HfNb2Sb in Cmcm; HSE06 (remark: doubtful: it includes the strain energy of another functional's geometry); ΔEf -0.40 eV per atom
(100)-oriented Al₃PdSr surface in #107, t_film = 6.5 Å; HSEsol (remark: doubtful); D(E) averaged from about 0.2 eV below to about 0.2 eV above EF 0.375 states/eV per atom
Nb₂ZrN₃ in #155, neutral antisite zirconium on the niobium sublattice (site 2 of 2), calculated in a cell of 48 atoms; SCAN+rVV10; D(E) averaged from about 0.4 eV below to about 0.4 eV above EF 0.327 states/eV per atom
(101̄0)-oriented FeMnAs surface in #189, t_film = 5.4 Å; HISS (remark: doubtful: it includes the strain energy of another functional's geometry); surface energy σ 0.46 J m-2
Hf₅Sb₃ in #69, neutral antisite antimony on the hafnium sublattice (4-fold site), 32-atom supercell, Hf-rich conditions; HSE06 (remark: doubtful: it includes the strain energy of another functional's geometry); defect formation energy 5.17 eV
Ti3Ir2Pt in P4/mmm; r2SCAN; D(E) averaged from about 0.2 eV below to about 0.2 eV above EF 0.924 states/eV per atom
(100)-oriented Al₃In₂N₅ surface in #5, t_film = 10.9 Å; HISS; electron affinity χ 2.76 eV
Mo₂Ta₂SSe₆I in #8, middle pair; HSE03 (remark: doubtful: the average over energy may be far from the value at the Fermi level itself, and can even change the other way); D(E) averaged from about 0.4 eV below to about 0.4 eV above EF 0.302 states/eV per atom
GaRhFeRu in #216; r2SCAN; magnetic moment 1.05 μ_B/atom
Bi₂Ni₂HfMg in #122; r2SCAN; calculated minimum vertical band gap 0.232 eV
Cs₃SO₄F in #215, neutral oxygen self-interstitial, calculated in a cell of 36 atoms; WC; total spin moment per cell 2 μB
W2AlGaSe8 in Cm; PBEsol; Hill shear modulus 33.58 GPa; Young's modulus E in the Hill approximation 86.08 GPa; Γ-point frequency of the computational cell's topmost phonon branch 333.9 cm⁻¹; formation energy referenced to the C2/m phases of WAlSe₄ and WGaSe₄ 1.003 meV/atom; ν (Hill average) 0.282; speed of sound (longitudinal, polycrystalline) 3.903 km s⁻¹
ilmenite-type ZnSnO3 in R-3, (0001) surface, 18.7 Å film; rigid-ion Morse (force field); surface energy σ 0.87 J m-2
(110)-oriented Ga₂RhSc₃ surface in #123, t_film = 4.6 Å; HSE06; calculated energy gap 0.00 eV
(001)-oriented WMg₃N₃ surface in #63, t_film = 4.4 Å; vdW-DF-cx (remark: doubtful: it includes the strain energy of another functional's geometry); surface energy σ 1.30 J m-2
La6In2Sb in P-62m, (10-10) surface, 7.5 Å film; LDA; calculated energy gap 0.00 eV
NiCoPdIrSi₂ in #25; r2SCAN; D(E) averaged from about 0.4 eV below to about 0.4 eV above EF 0.671 states/eV per atom; Hill shear modulus 81.88 GPa; Young's modulus E in the Hill approximation 220.3 GPa; formation energy referenced to the P4mm phases of IrPdNi₂Si₂ and IrPdCo₂Si₂ 14.22 meV/atom; ν (Hill average) 0.345; speed of sound (longitudinal, polycrystalline) 5.715 km s⁻¹
HfIn₂MnO₆ in #146, neutral antisite hafnium on the manganese sublattice, calculated in a cell of 40 atoms; PBEsol+U; total spin moment per cell 15 μB; largest single-site spin moment (m_max) 4.655 μB
δ′-niobium nitride, zinc replacing niobium, site fraction 1/18; r2SCAN+SOC; substitution energy E_sub 3.43 eV
(010)-oriented Al₂GaP₂Sb surface in #8, t_film = 8.0 Å; HSE06; surface energy σ 0.72 J m-2
Al3NP2 in P-4m2, neutral N-on-P antisite (site 1 of 3), 48-atom cell, from the pure elements; MS0 (remark: doubtful: it includes the strain energy of another functional's geometry); defect formation energy -0.76 eV
ZnAl₅Fe₈Ge₂ in #38, closely spaced dopants; HSE06; D(E) averaged from about 0.4 eV below to about 0.4 eV above EF 0.275 states/eV per atom; spin polarisation near the Fermi level -30.89 %; total spin moment per cell 30.61 μB; largest single-site spin moment (m_max) 2.694 μB
(010)-oriented Nb₂Ta₃C₅ surface in #71, t_film = 8.9 Å; MACE-MPA-0 (machine-learned potential); surface energy σ 1.78 J m-2
Al₂ZnPdSc₄ in #166, neutral antisite zinc on the scandium sublattice (next to 4 Al, 1 Pd and 3 Zn), calculated in a cell of 32 atoms; HSE06; D(E) averaged from about 0.4 eV below to about 0.4 eV above EF 0.436 states/eV per atom